Calculated properties

Na2ScSbSe4 (P2/m) by r2SCAN+rVV10 → electron effective mass me* along the b direction 0.38 m_e, electron effective mass along a direction 8° from [101] 1.3 m_e, electron effective mass along a direction 6° from [101̄] 4.6 m_e
C₈H₄N₄O₂Pb (C222₁, no. 20) by r2SCAN+rVV10 → electron effective mass me* along the b direction 9.5 m_e, electron m* (∥ c) 14 m_e, electron effective mass along the a axis 22 m_e
barium lanthanum bismuth oxide Ba₂LaBiO₆ (R3̄, no. 148) by DFT (r2SCAN) → electron eff. mass (ab plane) 0.56 m_e, electron m* (∥ c) 0.58 m_e
ScOF (Fddd, no. 70) by DFT (r2SCAN) → electron effective mass along the a axis 1.8 m_e, electron effective mass me* along the b direction 1.9 m_e, electron m* (∥ c) 2.1 m_e
CsMnCl4 (C2/m) by r2SCAN+U+rVV10 → electron effective mass me* along the b direction 5.7 m_e, electron effective mass at 18° from the normal to the ab plane 21 m_e
yttrium mercury osmium oxide Y₂HgOsO₈ (Cmmm, no. 65) by DFT (r2SCAN) → electron effective mass me* along the b direction 0.88 m_e, electron effective mass along the a axis 1.2 m_e, electron m* (∥ c) 3.1 m_e
Rb₄Au₂ICl (P2/m, no. 10) by r2SCAN+rVV10 → electron effective mass me* along the b direction 0.47 m_e, electron effective mass along the a axis 0.52 m_e, electron effective mass perpendicular to the ab plane 0.78 m_e
CeCu₂NpO₂S₂ (P4mm, no. 99) by DFT (r2SCAN) → electron eff. mass (ab plane) 0.81 m_e
C6H8N2O (P21/c) by r2SCAN+rVV10 → electron effective mass me* along the b direction 1.4 m_e, electron effective mass at 3° from the a axis 21 m_e
potassium chromium plutonium oxide K₂CrPu₃O₁₂ (C2/m, no. 12) by DFT (r2SCAN) → electron effective mass at 5° from the a axis 1.8 m_e, electron effective mass me* along the b direction 2.5 m_e, electron effective mass at 5° from the normal to the ab plane 9.9 m_e
Fe₄O₅F₃ (Pc, no. 7) by r2SCAN+U → electron m* (∥ c) 7.9 m_e, electron effective mass me* along the b direction 8.5 m_e
Cu2Mg(PO4)2 (P1) by DFT (r2SCAN) → electron effective mass along a direction 8° from [101̄] 42 m_e